First-principles data

## OsPd8Au3Sn12 (P2/m)
r²SCAN results
bulk modulus K: 114 GPa

## orthorhombic Y5N3Te3 (Cmcm, no. 63)
r²SCAN results
bulk modulus K: 29 GPa

## monoclinic Ba12Mg2ZrAs8Te4 (P2, no. 3)
r2SCAN+rVV10 results
bulk modulus K: 37 GPa

## trigonal Ba3Ga3PaGe2O14 (P321, no. 150)
r²SCAN results
bulk modulus K: 87 GPa

## tetragonal Sc20O19 (I4/m, no. 87)
r2SCAN+rVV10 results
bulk modulus K: 185 GPa

## tetragonal CoNb4Te4 (I4/m, no. 87)
DFT-LDA results
bulk modulus K: 75 GPa

## rhombohedral Mn2Co3Sb2 (R3m, no. 160)
r²SCAN results
bulk modulus K: 149 GPa

## tetragonal TaPt5Al (P4/mmm, no. 123)
r²SCAN results
bulk modulus K: 230 GPa

## tetragonal La47RuAl16 (I4/mmm, no. 139)
GGA-PBEsol results
bulk modulus K: 43 GPa

## hexagonal CdAl8B14 (P-6m2, no. 187)
r²SCAN results
bulk modulus K: 150 GPa

## cubic NaYPd6B (F-43m, no. 216)
r²SCAN results
bulk modulus K: 135 GPa

## CsBaBi2Nb3O12 (R32)
GGA-PBEsol results
bulk modulus K: 38 GPa